- orthorhombic SrHN (Cmcm), (001) face, 8.1 Å film: GGA-PBEsol surface energy γ 0.35 J/m2